Relaxed structures from a DFT study of interstitial O near the interface of amorphous Al2O3 on β-Ga2O3(-201)

They can include metastable forms and reference structures, such as a clean host or a free molecule. Learned potentials proposed many of the starting structures, and made any amorphous part.

A periodic cell (Al48Ga60O163, charge -2), relaxed in r2SCAN:
271
Lattice="10.5862 0 0 0.3246 10.5813 0 0 0 25.3893" pbc="T T T"
Al 0.444 9.909 0.04
Ga 5.95 8.663 0.131
Ga 3.656 6.641 0.217
Ga 7.822 0.121 0.439
Ga 9.864 2.237 0.356
Ga 1.677 4.218 0.456
O 3.372 4.834 0.82
O 5.431 6.92 0.783
O 7.591 9.05 1.036
O 0.972 2.65 1.095
O 0.376 5.49 1.081
O 4.746 9.929 1.111
O 9.581 0.449 1.192
O 3.873 1.887 1.246
O 6.199 3.992 1.164
O 8.367 6.106 1.175
O 6.641 1.411 1.273
O 2.591 7.68 1.28
O 10.478 8.471 1.316
O 1.839 10.411 1.316
O 8.809 3.367 1.423
Ga 6.455 5.865 2.018
Ga 4.341 3.742 2.089
Ga 2.074 1.583 2.238
Ga 8.686 8.005 2.193
Ga 3.201 9.256 2.177
Ga 1.033 7.172 2.257
Ga 5.066 0.774 2.433
Ga 7.273 2.875 2.498
Ga 9.38 4.924 2.498
Ga 10.839 10.098 2.642
O 4.942 5.288 3.116
O 7.117 7.339 3.147
O 2.766 3.195 3.15
O 3.317 0.369 3.302
O 5.512 2.505 3.345
O 9.895 6.699 3.261
O 7.67 4.61 3.375
O 2.086 6.006 3.397
O 4.296 8.159 3.388
O 1.491 8.82 3.408
O 0.63 1.062 3.486
O 9.253 9.428 3.45
O 6.47 10.232 3.5
O 8.34 1.734 3.596
O 10.532 3.899 3.567
Ga 3.793 6.473 3.954
Ga 5.987 8.514 4.009
Ga 1.669 4.343 4.063
Ga 7.801 0.079 4.181
Ga 10.016 2.241 4.176
Ga 9.773 6.886 5.146
Ga 3.205 0.516 5.169
Ga 5.421 2.629 5.218
Ga 7.589 4.739 5.236
Ga 1.395 8.957 5.261
O 4.922 0.934 5.699
O 9.301 5.195 5.708
O 0.891 7.258 5.699
O 3.105 9.404 5.709
O 7.121 3.047 5.766
O 3.705 6.583 5.839
O 2.077 1.724 5.941
O 4.261 3.836 5.923
O 1.536 4.496 5.908
O 6.436 5.948 5.934
O 8.624 8.064 5.931
O 5.873 8.684 5.873
O 7.707 0.256 6.009
O 9.892 2.387 6.01
O 10.803 10.181 5.954
Ga 1.94 6.213 6.932
Ga 4.144 8.336 6.919
Ga 0.516 1.137 7.025
Ga 2.718 3.249 6.965
Ga 10.319 4.142 6.981
Ga 4.891 5.368 6.955
Ga 7.08 7.479 6.954
Ga 9.259 9.607 7.025
Ga 6.283 10.481 6.973
Ga 8.153 2.007 7.099
O 0.981 2.948 7.946
O 2.587 7.747 7.906
O 7.447 9.206 7.948
O 9.37 0.758 8.045
O 6.563 1.433 8.016
O 8.77 3.586 8.018
O 3.156 5.018 7.97
O 0.388 5.654 7.98
O 5.312 7.11 7.966
O 4.751 9.878 7.96
O 1.637 0.012 8.103
O 10.354 8.465 8.107
O 3.78 2.181 8.174
O 5.943 4.298 8.202
O 8.123 6.402 8.183
Ga 3.284 0.505 8.749
Ga 1.444 8.932 8.701
Ga 5.439 2.64 8.834
Ga 7.613 4.758 8.841
Ga 9.811 6.841 8.772
Ga 0.871 3.134 9.817
Ga 7.313 9.36 9.822
Ga 3.051 5.171 9.857
Ga 5.208 7.254 9.852
Ga 9.365 0.802 10.071
O 0.537 1.398 10.132
O 9.051 9.644 10.161
O 2.588 3.485 10.376
O 4.748 5.575 10.412
O 6.904 7.661 10.396
O 1.343 9.066 10.522
O 5.917 0.012 10.64
O 3.213 0.67 10.591
O 1.879 6.346 10.619
O 9.693 6.961 10.617
O 4.068 8.464 10.606
O 8.152 2.068 10.673
O 5.373 2.776 10.684
O 10.278 4.244 10.657
O 7.531 4.869 10.692
Ga 1.434 0.342 11.484
Ga 10.105 8.73 11.525
Ga 2.483 7.908 11.631
Ga 6.594 1.511 11.719
Ga 3.602 2.444 11.692
Ga 8.763 3.611 11.724
Ga 5.767 4.534 11.731
Ga 0.316 5.792 11.703
Ga 7.936 6.631 11.717
Ga 4.683 10.015 11.669
O 10.161 0.013 11.854
O 2.02 1.833 12.607
O 8.598 8.196 12.648
O 2.883 9.687 12.593
O 4.786 1.192 12.734
O 7.001 3.293 12.749
O 4.175 4.005 12.68
O 6.353 6.099 12.695
O 0.702 7.561 12.658
O 1.374 4.695 12.845
O 9.163 5.422 12.761
O 5.761 8.928 12.819
O 7.659 0.427 12.902
O 9.815 2.515 12.909
O 3.498 6.889 12.913
Ga 9.458 0.722 13.416
Ga 0.898 3.024 13.458
Ga 3.009 5.215 13.485
Ga 5.184 7.318 13.466
Ga 7.436 9.355 13.469
O 0.551 9.828 14.035
Al 2.579 9.916 14.379
Al 0.476 7.951 14.499
Al 4.672 1.197 14.568
Al 6.973 3.367 14.554
Al 9.181 5.571 14.599
O 4.38 10.145 14.877
O 6.33 1.759 14.981
O 8.615 3.918 15.041
O 0.222 6.144 15.027
O 5.748 4.548 15.185
O 2.165 8.323 15.157
O 9.191 1.02 15.28
O 0.835 3.225 15.287
O 2.979 5.16 15.312
O 8.006 6.688 15.302
O 5.331 7.392 15.31
O 7.231 9.531 15.293
O 1.563 0.632 15.371
O 3.628 2.408 15.375
O 9.881 8.717 15.671
Al 10.813 10.343 15.81
Al 6.462 6.109 15.905
Al 4.179 3.968 16.024
Al 5.479 9.111 16.125
Al 7.302 0.721 16.163
Al 9.64 2.798 16.234
Al 1.969 2.114 16.285
Al 1.271 5.193 16.323
Al 8.407 8.439 16.608
Al 2.312 8.342 16.922
O 5.522 0.2 17.005
O 7.914 2.375 17.008
O 10.347 4.356 17.184
O 0.183 1.696 17.251
O 2.484 3.965 17.345
O 3.916 9.067 17.291
O 6.9 5.273 17.4
O 1.492 6.797 17.369
O 6.676 8.107 17.375
O 1.085 9.598 17.359
O 8.453 10.258 17.4
O 2.649 1.174 17.73
O 5.033 3.609 17.659
O 9.237 7.214 17.816
Al 4.043 0.149 17.936
Al 6.928 3.439 18.076
Al 1.049 0.53 18.241
Al 8.167 5.933 18.389
Al 3.661 4.055 18.665
Al 0.284 7.381 18.709
Al 7.647 0.494 18.917
Al 10.161 4.102 18.903
O 8.402 4.25 19.037
O 6.534 1.928 19.149
Al 6.544 8.235 19.137
O 10.672 5.724 19.593
O 4.356 0.403 19.708
O 4.012 5.502 19.653
O 2.028 7.918 19.653
O 4.845 8.283 19.742
O 7.385 6.764 19.753
O 7.421 9.587 19.828
O 1.048 0.199 19.924
O 0.373 2.894 19.917
O 10.245 8.583 19.933
O 8.997 0.672 19.987
O 3.421 2.915 20.007
Al 3.511 7.137 20.109
Al 5.145 2.051 20.287
Al 1.875 3.039 20.835
Al 1.171 9.144 20.814
Al 4.36 9.667 20.801
Al 10.434 1.269 20.893
Al 8.993 9.565 20.894
O 5.75 3.7 20.99
Al 4.943 5.264 21.329
Al 0.269 5.778 21.333
Al 7.917 6.453 21.41
O 1.611 4.62 21.705
O 4.015 6.823 21.799
O 2.849 9.425 21.767
O 9.178 5.204 21.867
O 8.601 7.98 21.943
O 10.557 10.219 21.941
O 5.376 1.456 21.991
O 1.531 1.792 21.971
O 0.847 7.267 22.032
O 6.334 6.197 22.097
O 5.463 9.287 22.121
O 9.444 2.18 22.27
O 8.1 10.48 22.388
Al 6.107 0.034 22.757
Al 5.568 3.117 22.776
O 4.242 4.384 22.791
Al 5.423 7.601 22.834
Al 8.848 3.709 22.915
Al 9.232 0.61 23.233
Al 2.6 4.731 23.188
O 7.154 3.675 23.514
Al 3.061 9.379 23.55
Al 1.707 1.688 23.686
Al 8.584 8.273 23.683
Al 0.933 7.337 23.75
O 6.872 7.936 23.998
O 3.022 0.496 24.113
O 2.033 3.371 24.172
O 2.144 6.095 24.245
O 4.212 8.111 24.193
O 9.82 7.018 24.269
O 1.492 8.92 24.272
O 0.211 1 24.376
O 5.236 2.387 24.423
O 9.724 4.115 24.422
O 9.394 9.695 24.43
O 6.157 10.468 24.515
O 8.236 1.644 24.697
Al 4.455 0.936 25.157
Al 6.788 2.84 25.16
Al 9.556 5.625 25.312

A periodic cell (Al48Ga60O163), relaxed in r2SCAN:
271
Lattice="10.5862 0 0 0.3246 10.5813 0 0 0 25.3893" pbc="T T T"
Al 0.46 9.936 0.042
Ga 5.964 8.686 0.138
Ga 3.677 6.658 0.221
Ga 7.834 0.144 0.436
Ga 9.881 2.256 0.359
Ga 1.691 4.237 0.459
O 3.383 4.855 0.822
O 5.448 6.94 0.786
O 7.605 9.074 1.041
O 0.987 2.67 1.094
O 0.397 5.516 1.077
O 4.761 9.95 1.108
O 9.593 0.471 1.192
O 3.884 1.909 1.24
O 6.209 4.014 1.157
O 8.384 6.132 1.167
O 6.652 1.431 1.264
O 2.609 7.694 1.282
O 10.491 8.492 1.313
O 1.852 10.429 1.316
O 8.818 3.387 1.414
Ga 6.463 5.881 2.017
Ga 4.349 3.757 2.084
Ga 2.085 1.597 2.233
Ga 1.043 7.184 2.245
Ga 8.696 8.021 2.188
Ga 3.215 9.271 2.171
Ga 5.074 0.788 2.419
Ga 7.277 2.895 2.482
Ga 9.388 4.944 2.483
Ga 10.85 10.109 2.638
O 4.95 5.302 3.12
O 2.775 3.206 3.155
O 7.128 7.354 3.152
O 3.327 0.38 3.296
O 5.515 2.518 3.332
O 9.902 6.713 3.255
O 7.674 4.632 3.357
O 2.084 6.023 3.412
O 4.298 8.181 3.406
O 1.501 8.828 3.404
O 0.64 1.073 3.487
O 9.266 9.441 3.455
O 6.466 10.248 3.502
O 8.336 1.758 3.591
O 10.535 3.924 3.561
Ga 3.795 6.488 3.944
Ga 5.996 8.528 4.009
Ga 10.02 2.261 4.14
Ga 1.673 4.352 4.06
Ga 7.802 0.096 4.152
Ga 9.771 6.88 5.128
Ga 3.216 0.515 5.154
Ga 5.404 2.635 5.192
Ga 7.58 4.762 5.206
Ga 1.4 8.95 5.246
O 4.92 0.946 5.712
O 7.1 3.073 5.745
O 9.288 5.2 5.713
O 0.872 7.269 5.722
O 3.09 9.423 5.736
O 3.685 6.593 5.844
O 2.085 1.716 5.944
O 4.248 3.833 5.917
O 1.52 4.48 5.917
O 6.425 5.959 5.924
O 8.621 8.055 5.93
O 5.878 8.702 5.887
O 7.704 0.257 5.989
O 9.893 2.39 5.984
O 10.81 10.169 5.959
Ga 4.879 5.369 6.923
Ga 1.931 6.22 6.931
Ga 7.071 7.484 6.945
Ga 4.125 8.342 6.92
Ga 0.527 1.134 6.969
Ga 8.131 2.022 7.009
Ga 2.711 3.243 6.957
Ga 10.317 4.133 6.967
Ga 9.249 9.59 6.972
Ga 6.279 10.475 6.974
O 5.293 7.107 7.948
O 2.558 7.766 7.927
O 9.347 0.779 7.983
O 6.576 1.434 8.005
O 0.953 2.9 7.97
O 8.763 3.563 8.006
O 3.144 5.005 7.955
O 0.382 5.645 7.975
O 7.478 9.219 7.975
O 4.741 9.876 7.972
O 1.58 0.06 8.179
O 3.76 2.18 8.19
O 5.921 4.306 8.194
O 8.11 6.403 8.174
O 10.303 8.513 8.165
Ga 9.806 6.84 8.735
Ga 1.411 8.956 8.721
Ga 3.271 0.498 8.751
Ga 5.436 2.635 8.793
Ga 7.604 4.75 8.792
Ga 9.231 0.919 9.845
Ga 0.829 3.041 9.828
Ga 3.038 5.118 9.82
Ga 5.19 7.237 9.812
Ga 7.372 9.348 9.848
O 9.079 9.803 10.332
O 0.354 1.356 10.357
O 2.534 3.448 10.381
O 4.716 5.567 10.416
O 6.882 7.653 10.354
O 3.162 0.629 10.61
O 8.07 2.101 10.634
O 10.243 4.212 10.618
O 1.884 6.312 10.578
O 9.71 6.967 10.587
O 4.057 8.436 10.609
O 1.305 9.082 10.569
O 6.225 10.56 10.617
O 5.333 2.759 10.655
O 7.504 4.874 10.659
Ga 1.4 0.283 11.578
Ga 3.567 2.401 11.649
Ga 0.309 5.75 11.601
Ga 7.904 6.608 11.643
Ga 2.498 7.853 11.588
Ga 10.115 8.733 11.563
Ga 4.686 9.974 11.641
Ga 6.531 1.502 11.663
Ga 8.702 3.636 11.669
Ga 5.732 4.516 11.705
O 8.497 8.192 12.47
O 10.741 10.302 12.507
O 2.013 1.812 12.625
O 0.782 7.476 12.616
O 2.896 9.612 12.646
O 4.758 1.165 12.703
O 6.962 3.288 12.735
O 4.159 3.947 12.66
O 9.149 5.443 12.739
O 6.348 6.064 12.697
O 1.326 4.68 12.823
O 7.571 0.424 12.866
O 9.737 2.55 12.85
O 3.484 6.848 12.932
O 5.738 8.92 12.861
Ga 9.286 0.843 13.384
Ga 0.843 3.005 13.382
Ga 2.997 5.145 13.434
Ga 5.184 7.28 13.453
Ga 7.456 9.314 13.457
Al 0.68 7.575 14.389
O 9.885 8.714 14.414
Al 2.764 9.791 14.413
Al 4.667 1.22 14.504
Al 6.917 3.374 14.536
Al 9.145 5.562 14.555
O 4.436 10.165 14.923
O 6.293 1.759 14.976
O 8.569 3.941 15.024
O 0.21 6.011 15.075
O 2.125 8.289 15.137
O 1.304 0.316 15.156
O 9.09 0.992 15.222
O 0.743 2.976 15.224
O 5.676 4.518 15.202
O 3.532 2.34 15.338
O 2.89 5.088 15.252
O 7.995 6.697 15.349
O 5.333 7.377 15.318
O 7.284 9.469 15.313
Al 6.406 6.044 15.904
O 9.929 8.808 15.87
Al 1.867 1.773 16
Al 4.055 3.922 16.089
Al 7.266 0.741 16.166
Al 9.627 2.84 16.195
Al 5.514 9.082 16.159
Al 1.349 5.212 16.438
Al 10.402 10.513 16.389
Al 8.306 8.22 16.52
O 5.595 0.171 17.036
O 7.918 2.41 16.964
Al 2.263 8.396 16.952
O 0.09 1.496 17.193
O 10.454 4.257 17.184
O 3.895 9.098 17.25
O 1.452 6.852 17.349
O 2.623 4.22 17.422
O 6.88 5.286 17.419
O 6.676 8.128 17.403
O 8.659 10.394 17.365
O 1.046 9.596 17.511
O 2.613 1.135 17.565
O 5.061 3.538 17.664
O 9.229 7.189 17.791
Al 4.067 0.176 17.914
Al 6.937 3.436 18.071
Al 1.108 0.556 18.34
Al 8.148 5.934 18.43
Al 3.776 4.138 18.722
Al 0.292 7.411 18.735
Al 7.742 0.543 18.936
Al 10.197 4.117 18.917
O 8.437 4.253 19.002
O 6.598 1.935 19.153
Al 6.572 8.277 19.177
O 10.686 5.745 19.584
O 4.347 0.457 19.67
O 4.141 5.573 19.676
O 2.055 7.906 19.658
O 4.866 8.356 19.73
O 7.408 6.798 19.778
O 7.498 9.629 19.783
O 0.449 2.881 19.86
O 10.268 8.601 19.945
O 1.149 0.205 19.994
O 9.104 0.7 19.975
O 3.46 2.953 20
Al 3.564 7.183 20.139
Al 5.186 2.084 20.28
Al 1.919 3.081 20.834
Al 4.382 9.732 20.812
Al 10.51 1.282 20.947
Al 1.206 9.118 20.867
Al 9.039 9.6 20.92
O 5.793 3.728 20.974
Al 0.302 5.82 21.333
Al 5.003 5.304 21.353
Al 7.954 6.492 21.443
O 1.643 4.663 21.69
O 4.063 6.863 21.818
O 2.89 9.435 21.784
O 9.215 5.237 21.858
O 5.388 1.476 21.972
O 1.557 1.84 21.976
O 0.878 7.323 22.023
O 8.628 8.026 21.957
O 10.592 10.235 21.958
O 6.377 6.229 22.124
O 5.518 9.319 22.095
O 9.487 2.211 22.265
O 8.13 10.544 22.357
Al 6.14 0.068 22.758
Al 5.594 3.135 22.769
O 4.268 4.4 22.772
Al 5.458 7.645 22.848
Al 8.878 3.735 22.916
Al 9.248 0.648 23.247
Al 2.632 4.759 23.187
O 7.18 3.696 23.498
Al 3.087 9.41 23.573
Al 1.729 1.722 23.698
Al 8.612 8.291 23.706
Al 0.965 7.37 23.754
O 6.901 7.969 24.006
O 3.044 0.531 24.111
O 2.052 3.407 24.169
O 2.181 6.132 24.229
O 4.249 8.157 24.202
O 9.852 7.039 24.26
O 1.514 8.951 24.276
O 0.231 1.027 24.376
O 5.261 2.412 24.411
O 9.748 4.143 24.418
O 9.407 9.726 24.427
O 6.183 10.496 24.51
O 8.256 1.668 24.689
Al 4.481 0.967 25.151
Al 6.811 2.87 25.152
Al 9.578 5.65 25.308

A periodic cell (Al48Ga60O163), relaxed in r2SCAN:
271
Lattice="10.5862 0 0 0.3246 10.5813 0 0 0 25.3893" pbc="T T T"
Al 0.455 9.936 0.032
Ga 5.966 8.682 0.129
Ga 3.676 6.659 0.216
Ga 7.826 0.145 0.423
Ga 9.876 2.254 0.351
Ga 1.687 4.236 0.448
O 3.377 4.857 0.82
O 5.446 6.941 0.786
O 7.603 9.075 1.037
O 0.983 2.671 1.087
O 0.395 5.517 1.072
O 4.761 9.951 1.105
O 9.589 0.469 1.182
O 3.88 1.91 1.241
O 6.205 4.019 1.162
O 8.386 6.136 1.164
O 6.65 1.433 1.267
O 2.609 7.693 1.283
O 10.488 8.492 1.309
O 1.848 10.429 1.314
O 8.812 3.388 1.407
Ga 6.458 5.884 2.021
Ga 4.343 3.761 2.086
Ga 2.08 1.6 2.231
Ga 1.041 7.185 2.245
Ga 8.693 8.024 2.185
Ga 3.214 9.274 2.168
Ga 5.072 0.79 2.42
Ga 7.273 2.897 2.484
Ga 9.385 4.947 2.477
Ga 10.847 10.111 2.631
O 4.943 5.307 3.127
O 2.768 3.209 3.16
O 7.125 7.357 3.155
O 3.322 0.382 3.299
O 5.509 2.523 3.335
O 9.9 6.715 3.257
O 7.672 4.636 3.358
O 2.079 6.028 3.422
O 4.293 8.185 3.415
O 1.496 8.831 3.406
O 0.635 1.075 3.486
O 9.263 9.444 3.453
O 6.461 10.252 3.507
O 8.333 1.762 3.595
O 10.529 3.928 3.563
Ga 3.79 6.493 3.955
Ga 5.993 8.531 4.015
Ga 10.016 2.264 4.144
Ga 1.667 4.356 4.068
Ga 7.8 0.098 4.154
Ga 9.767 6.884 5.13
Ga 3.21 0.518 5.156
Ga 5.392 2.645 5.195
Ga 7.573 4.77 5.207
Ga 1.395 8.953 5.248
O 4.912 0.955 5.717
O 7.09 3.081 5.746
O 9.281 5.206 5.72
O 0.866 7.275 5.734
O 3.083 9.428 5.747
O 4.237 3.841 5.935
O 1.51 4.485 5.929
O 6.42 5.965 5.938
O 3.677 6.602 5.86
O 8.621 8.06 5.939
O 5.875 8.709 5.896
O 7.701 0.26 5.993
O 2.079 1.715 5.956
O 9.888 2.393 5.989
O 10.807 10.168 5.971
Ga 4.868 5.381 6.939
Ga 1.919 6.23 6.949
Ga 4.115 8.349 6.938
Ga 0.522 1.133 6.977
Ga 8.124 2.027 7.006
Ga 2.698 3.249 6.97
Ga 10.309 4.141 6.978
Ga 7.068 7.492 6.954
Ga 9.249 9.59 6.982
Ga 6.274 10.481 6.976
O 9.342 0.784 7.989
O 6.567 1.443 8.003
O 0.943 2.897 7.982
O 8.751 3.571 8.005
O 3.124 5.019 7.981
O 0.372 5.655 7.994
O 5.291 7.121 7.965
O 2.548 7.774 7.955
O 7.48 9.23 7.985
O 4.735 9.885 7.979
O 1.565 0.06 8.207
O 3.743 2.186 8.203
O 5.91 4.316 8.2
O 8.106 6.42 8.192
O 10.297 8.518 8.199
Ga 3.261 0.501 8.762
Ga 5.424 2.642 8.788
Ga 7.594 4.762 8.788
Ga 9.799 6.844 8.772
Ga 1.403 8.958 8.767
Ga 9.227 0.923 9.844
Ga 0.825 3.038 9.839
Ga 5.185 7.256 9.832
Ga 3.007 5.15 9.851
Ga 7.383 9.363 9.857
O 0.343 1.354 10.391
O 2.521 3.467 10.4
O 4.698 5.583 10.419
O 6.881 7.677 10.382
O 9.084 9.817 10.369
O 3.15 0.631 10.621
O 8.058 2.114 10.613
O 10.25 4.237 10.594
O 9.7 6.98 10.632
O 4.031 8.437 10.626
O 1.283 9.088 10.627
O 6.215 10.569 10.606
O 5.319 2.767 10.651
O 7.497 4.894 10.653
O 1.862 6.342 10.663
Ga 1.381 0.28 11.62
Ga 6.514 1.517 11.646
Ga 8.7 3.651 11.615
Ga 10.117 8.754 11.635
Ga 4.678 9.978 11.629
Ga 3.566 2.408 11.654
Ga 5.721 4.532 11.694
Ga 0.29 5.764 11.651
Ga 7.91 6.643 11.674
Ga 2.479 7.874 11.673
O 8.524 8.235 12.529
O 2.026 1.8 12.633
O 10.732 10.301 12.624
O 4.757 1.165 12.709
O 6.947 3.305 12.719
O 4.146 3.963 12.66
O 9.16 5.387 12.719
O 6.345 6.076 12.675
O 2.896 9.607 12.666
O 7.55 0.447 12.84
O 9.758 2.578 12.793
O 0.684 7.54 12.784
O 1.31 4.683 12.856
O 5.72 8.917 12.85
O 3.488 6.848 12.962
Ga 9.239 0.916 13.357
Ga 0.862 2.985 13.379
Ga 2.983 5.153 13.463
Ga 5.196 7.276 13.459
Ga 7.414 9.335 13.461
Al 2.803 9.723 14.435
Al 4.681 1.193 14.511
Al 6.884 3.369 14.511
Al 9.258 5.287 14.5
Al 0.516 7.665 14.603
O 4.453 10.143 14.943
O 6.287 1.779 15
O 8.592 3.721 15.015
O 8.221 7.444 14.994
O 1.334 0.275 15.145
O 0.183 5.969 15.114
O 9.13 1.012 15.204
O 0.762 2.933 15.213
O 5.603 4.453 15.226
O 7.845 6.067 15.231
O 2.152 8.237 15.155
O 3.522 2.285 15.344
O 2.885 5.042 15.277
O 5.355 7.371 15.324
O 7.223 9.669 15.268
O 10.069 8.882 15.422
Al 1.878 1.743 16.025
Al 6.232 5.966 15.985
Al 7.29 0.727 16.136
Al 4.028 3.845 16.11
Al 10.624 10.423 16.123
Al 9.641 2.701 16.212
Al 5.582 9.095 16.172
Al 1.35 5.155 16.443
Al 8.509 8.493 16.532
Al 2.341 8.318 16.959
O 5.623 0.172 17.096
O 0.137 1.401 17.132
O 7.953 2.275 17.091
O 10.459 4.177 17.171
O 1.497 6.788 17.343
O 6.767 8.139 17.35
O 3.952 9.054 17.261
O 8.693 10.246 17.279
O 2.615 4.142 17.432
O 6.789 5.28 17.49
O 1.074 9.491 17.46
O 2.611 1.06 17.568
O 5.053 3.478 17.68
O 9.29 7.211 17.681
Al 4.082 0.147 17.938
Al 6.938 3.406 18.124
Al 1.089 0.447 18.309
Al 8.157 5.981 18.344
Al 3.778 4.104 18.733
Al 0.321 7.42 18.693
Al 7.767 0.558 18.845
Al 10.193 4.119 18.906
O 8.44 4.291 18.956
Al 6.605 8.298 19.124
O 6.605 1.928 19.202
O 10.695 5.751 19.553
O 2.081 7.905 19.631
O 4.345 0.446 19.69
O 4.144 5.558 19.659
O 7.472 6.838 19.725
O 4.901 8.345 19.719
O 7.519 9.653 19.735
O 9.127 0.699 19.904
O 0.436 2.887 19.86
O 10.28 8.591 19.916
O 1.152 0.18 19.975
O 3.459 2.94 20.02
Al 3.588 7.176 20.116
Al 5.184 2.067 20.298
Al 1.908 3.075 20.83
Al 4.39 9.712 20.811
Al 10.508 1.28 20.914
Al 1.209 9.103 20.859
Al 9.039 9.611 20.876
O 5.792 3.723 20.977
Al 5.01 5.3 21.343
Al 0.31 5.825 21.304
Al 7.973 6.505 21.394
O 1.646 4.665 21.679
O 9.224 5.242 21.833
O 4.072 6.862 21.801
O 2.894 9.424 21.78
O 8.633 8.038 21.933
O 10.582 10.239 21.929
O 5.377 1.479 21.993
O 1.548 1.829 21.964
O 0.886 7.33 22.003
O 6.393 6.242 22.073
O 5.526 9.317 22.095
O 9.479 2.213 22.244
O 8.128 10.555 22.329
Al 6.144 0.07 22.754
Al 5.594 3.141 22.775
O 4.278 4.416 22.779
Al 5.47 7.641 22.831
Al 8.879 3.741 22.9
Al 9.246 0.649 23.224
Al 2.634 4.76 23.178
O 7.183 3.706 23.498
Al 3.092 9.407 23.568
Al 1.728 1.718 23.686
Al 0.966 7.37 23.737
Al 8.614 8.29 23.682
O 6.905 7.959 23.997
O 3.046 0.53 24.107
O 2.053 3.405 24.157
O 2.179 6.133 24.219
O 9.854 7.04 24.244
O 4.255 8.151 24.194
O 1.514 8.95 24.267
O 0.228 1.025 24.364
O 5.265 2.42 24.42
O 9.748 4.149 24.407
O 9.402 9.727 24.41
O 6.191 10.497 24.509
O 8.253 1.671 24.683
Al 4.483 0.97 25.15
Al 6.817 2.88 25.153
Al 9.578 5.655 25.299
